First-principles data

monoclinic As3 Bi1 Cd2 Si2 (C2) by Boltzmann equation in r2SCAN -> share of the lattice thermal conductivity that is tunnelling between modes at 300 K by the Boltzmann equation in r2SCAN 2.25 %, ratio of the best direction's lattice thermal conductivity to the worst's at 300 K by the Boltzmann equation in r2SCAN 1.22, lattice thermal conductivity in its worst direction at 300 K by the Boltzmann equation in r2SCAN 3.25 W/(m K), mean width of the phonons, as a share of their frequency, at 300 K by the Boltzmann equation in r2SCAN 1.51 %, mean lattice thermal conductivity at 300 K by the Boltzmann equation in r2SCAN 3.54 W/(m K)